[PBEsol] monoclinic GaAlCs₂S₄ in C2: longitudinal speed of sound in a polycrystal = 2.854 km/s, transverse speed of sound in a polycrystal = 1.563 km/s, elastic Debye temperature = 166.7 K
[PBE] orthorhombic PtZrSi₂ in Pmn2₁, (100)-oriented surface, 6.1-Å-thick slab: mean distance to the nearest neighbour = 2.554 Å, distance between the film's outermost nuclei = 4.360 Å, shortest distance between two atoms = 2.453 Å
[PBE+D3(BJ)] cubic Cs in Fm3̄m, (110)-oriented surface, 10.7-Å-thick slab: work function = 1.9 eV; vs lab value: Cs (bcc, Im-3m): work function 2.18 eV (single crystal, (110) face)
[r²SCAN] HfTiO4 in P2/c, (001) surface, 5.1 Å film: electron affinity = 3.0 eV
[r²SCAN] KNaBi8O12I2 in Immm: energy of formation = -1.2 eV/atom
[r²SCAN] D023 Al₃Ti, (100)-oriented surface, 5.8-Å-thick slab: density of states within about 0.2 eV of the Fermi level = 0.575 states/eV per atom
[PET-OMat-S (machine-learned potential)] hexagonal AcBa₃ in P6₃/mmc, neutral missing barium atom (v_Ba), 24-atom host supercell, Ba-rich regime: defect formation energy = 1.0 eV
[PBE] trigonal ZnMgO₂ in P3m1, substitutional nitrogen on the oxygen site (N_O) (site 5 of 6), substituted fraction x = 1/18: net spin moment of the cell = 0.989 μB, largest spin moment on one atom = 0.684 μB